[RPBE//r2SCAN+rVV10] chlorinated monoclinic HfO2(-111), with 9.2 Cl per nm², reaction Hf(hfac)3* + Cl* → Hf vacancy + HfCl(hfac)3(g) at a top Hf atom (originally bonded to 4 O and 3 Cl), 1.31 nm² cell (remark: not checked against measurements; a state may be metastable; crowded by its periodic images; includes the strain of a crowded layer; may include a rearrangement of the surface): E_des of the etch product = -1.12 eV
[r2SCAN+rVV10] amorphous-phase HfF4, reaction Hf(CH3)* + 3 F* → Hf vacancy + HfF3(CH3)(g) at a top Hf atom (originally bonded to 6 F), simulation cell with a 1.39 nm² cross-section parallel to the surface (remark: not checked against measurements; one site of one small amorphous model): E_des of the etch product = 2.91 eV
[rev-vdW-DF2//r2SCAN+rVV10] clean wurtzite ZnO(10-10) surface, reaction ZnCl2(NMe3)* + 2 H* (on O) → Zn vacancy holding 2 H + ZnCl2(NMe3)(g) at a top Zn atom (originally bonded to 3 O), simulation cell with a 1.34 nm² cross-section parallel to the surface (remark: not checked against measurements; a state may be metastable): E_des of the etch product = 2.70 eV
[HSE06-D3(BJ)//r2SCAN+rVV10] (0001) surface of fluorinated α-Al2O3, 15.3 F atoms/nm², reaction Al(acac)2* + F* → Al vacancy + AlF(acac)2(g) at a top Al atom (originally bonded to 3 O and 3 F), simulation cell with a 1.37 nm² cross-section parallel to the surface (remark: not checked against measurements; a state may be metastable): E_des of the etch product = 2.13 eV
[rev-vdW-DF2//r2SCAN+rVV10] (0001) facet of LaF3, reaction La(NH3)* + 3 F* → La vacancy + LaF3(NH3)(g) at a top La atom (originally bonded to 9 F), simulation cell with a 1.33 nm² cross-section parallel to the surface (remark: not checked against measurements): E_des of the etch product = 5.26 eV
[RPBE//r2SCAN+rVV10] adatom on Co(0001), reaction CoCl2(NH3)2* → CoCl2(NH3)2(g) at the added Co atom (originally bonded to 3 Co), simulation cell with a 1.31 nm² cross-section parallel to the surface (remark: not checked against measurements; a state may be metastable; another spin state is close in energy): E_des of the etch product = 1.22 eV
[RPBE//r2SCAN+rVV10] (10-14) facet of NiCl2, reaction Ni(CNCH3)* + 2 Cl* → Ni vacancy + NiCl2(CNCH3)(g) at a top Ni atom (originally bonded to 5 Cl), simulation cell with a 1.44 nm² cross-section parallel to the surface (remark: not checked against measurements; another spin state is close in energy): E_des of the etch product = 1.07 eV
[rev-vdW-DF2//r2SCAN+rVV10] α-AlF3(01-12) with one added AlF3 unit, reaction AlBr3* → AlBr3(g) at the added Al atom (originally bonded to 5 F), 1.92 nm² cell (remark: not checked against measurements; a state may be metastable): E_des of the etch product = 2.31 eV
[HSE06-D3(BJ)//r2SCAN+rVV10] amorphous-phase ZrF4, reaction Zr(hfac)* + 3 F* → Zr vacancy + ZrF3(hfac)(g) at a top Zr atom (originally bonded to 6 F), simulation cell with a 1.39 nm² cross-section parallel to the surface (remark: not checked against measurements; one site of one small amorphous model): E_des of the etch product = 2.92 eV
[rev-vdW-DF2//r2SCAN+rVV10] (01-12) facet of InF3, reaction In(HCOO)2* + F* → In vacancy + InF(HCOO)2(g) at a top In atom (originally bonded to 6 F), simulation cell with a 1.17 nm² cross-section parallel to the surface (remark: not checked against measurements; a state may be metastable): E_des of the etch product = 4.03 eV
[RPBE//r2SCAN+rVV10] 5-fold site on the ScF3(100) surface, reaction Sc(OCH3)* + 2 F* → Sc vacancy + ScF2(OCH3)(g) at a top Sc atom (originally bonded to 5 F), simulation cell with a 1.62 nm² cross-section parallel to the surface (remark: not checked against measurements; the vacancy's form may be peculiar to r2SCAN+rVV10): E_des of the etch product = 4.49 eV
[r2SCAN+rVV10] (100) surface of HfF4 with one extra HfF4 unit, reaction Hf(hfac)4* → Hf(hfac)4(g) at the added Hf atom (originally bonded to 6 F), simulation cell with a 1.52 nm² cross-section parallel to the surface (remark: not checked against measurements; crowded by its periodic images): E_des of the etch product = 2.19 eV
[ωB97M-V//r2SCAN+rVV10] fluorine-terminated m-ZrO2(-111) with a F surface density of 18.0 nm⁻², reaction ZrBr3* + F* → Zr vacancy + ZrFBr3(g) at a top Zr atom (originally bonded to already come out onto the surface, 6.4 Å from its site, and has 6 F), reconstructed surface, 1.33 nm² cell (remark: not checked against measurements; a state may be metastable; the surface has many rebuilt forms, and lower ones may exist; the surface is metastable, as it has a lower form): E_des of the etch product = 2.42 eV
[HSE06-D3(BJ)//r2SCAN+rVV10] (110) facet of ZnF2, reaction ZnI* + F* → Zn vacancy + ZnFI(g) at a top Zn atom (originally bonded to 5 F), simulation cell with a 1.65 nm² cross-section parallel to the surface (remark: not checked against measurements): E_des of the etch product = 3.17 eV
[rev-vdW-DF2//r2SCAN+rVV10] bixbyite-structure In2O3(111) fluorinated to 3.4 F per nm², reaction InI2* + F* → In vacancy + InFI2(g) at a top In atom (originally bonded to 3 O and 3 F), simulation cell with a 1.78 nm² cross-section parallel to the surface (remark: not checked against measurements; a state may be metastable): E_des of the etch product = 4.58 eV
[RPBE//r2SCAN+rVV10] (001) facet of SnF4, reaction Sn(Me2amd)* + 3 F* → Sn vacancy + SnF3(Me2amd)(g) (Me2amd = N,N'-dimethylacetamidinate) at a top Sn atom (originally bonded to 6 F), simulation cell with a 1.65 nm² cross-section parallel to the surface (remark: not checked against measurements): E_des of the etch product = 0.92 eV